SrSbAs (space group P3m1) was studied in optB88-vdW, where its density of states N(E) averaged over approximately E$_{F}$ ± 0.2 eV equals 0.211 states/eV per atom.

Within PET-OMAD-S (machine-learned potential), Si2GeSn (space group P3m1) is found to have an E$_{form}$ of 0.10 eV per atom.

Within DFT-PBEsol, Bi$_{2}$PtPdSr$_{2}$ (space group Pc) is found to have a density of states N(E) averaged over approximately E$_{F}$ ± 0.4 eV of 0.444 states/eV per atom, a Hill shear modulus of 20.18 GPa, a Hill-averaged Young's modulus of 54.47 GPa, a Hill-averaged Poisson ratio of 0.350, a longitudinal sound speed in the polycrystalline material of 3.138 km/s and a transverse sound velocity v$_{t}$ of the polycrystalline aggregate of 1.508 km/s.

Si5C (space group I-4m2) was studied in rSCAN, where its density of states N(E) averaged over approximately E$_{F}$ ± 0.2 eV equals 0.031 states/eV per atom.

Within DFT (r2SCAN), RhRb$_{3}$H$_{6}$ (space group Fm$\bar{3}$m) (-0.8% uniaxial strain along [110]) (remark: without LO-TO splitting) is found to have an ω$_{max}$(Γ) of 1937 cm-1.

Within PET-OMat-S (machine-learned potential), Al$_{2}$GaN$_{3}$ (space group Imm2) is found to have an average volume per atom of 11.0 Å³ per atom.

LaIrGe (space group P-6m2) was studied in DFT-PBEsol, where its density of states N(E) averaged over approximately E$_{F}$ ± 0.2 eV equals 0.923 states/eV per atom, its ⟨v$_{F}$⟩ equals 3.255 10⁵ m/s, its unscreened plasma energy averaged over polarisation directions equals 4.001 eV, its in-plane Drude plasma frequency equals 4.177 eV, its c-axis Drude plasma frequency equals 3.622 eV and its directionally averaged resistivity–mean free path product equals 13.19 10⁻¹⁶ Ω m².

Within MACE-MPA-0 (machine-learned potential), NbIn$_{3}$Te$_{2}$ (space group I4/mmm) (remark: doubtful: it relaxed to a cell whose proportions differ from the given one's by over 8%) is found to have an average volume per atom of 30.5 Å³ per atom.

Within hybrid DFT (HSE06), AlCuIr$_{2}$ (space group P4mm) (on the lattice of Ag2CuAl) is found to have a density of states N(E) averaged over approximately E$_{F}$ ± 0.2 eV of 0.596 states/eV per atom and a ⟨v$_{F}$⟩ of 4.287 10⁵ m/s.

Ir$_{2}$Ti$_{2}$La (space group I4/mmm) was studied in TM, where its density of states N(E) averaged over approximately E$_{F}$ ± 0.2 eV equals 0.990 states/eV per atom.

Within DFT (r2SCAN), InAgMg$_{2}$Se$_{4}$ (space group I$\bar{4}$2m) (at 3 GPa) is found to have a volume change of -5.215 %.

SnPbGe2 (space group Pmc21) (-1.6% biaxial strain in the (001) plane) was studied in PET-OMAD-S (machine-learned potential), where its lowest ω$_{opt}$(Γ) (< 0 if imaginary) equals 18.86 cm-1.

Within DFT-PBEsol, RbCaSbI6 (space group P312) (-0.75% biaxial strain in the (0001) plane) is found to have an average volume per atom of 46.8 Å³ per atom.

Within DFT-PBEsol, In$_{2}$AlGaAs$_{2}$PSb (space group Pm) is found to have an E$_{form}$ of -0.19 eV per atom.

Within hybrid DFT (HSE06), Sn$_{8}$IrZn$_{3}$ (space group Pm$\bar{3}$m) (remark: without LO-TO splitting) is found to have an ω$_{max}$(Γ) of 154 cm-1.

BaV2PdO8 (space group P-3) (-1% biaxial strain in the (11-20) plane) was studied in DFT-PBEsol, where its lowest ω$_{opt}$(Γ) (< 0 if imaginary) equals 74.12 cm-1, its mean electronic dielectric constant ε$_{∞}$ equals 5.752 and its zero-frequency electronic refractive index (directional average) equals 2.398.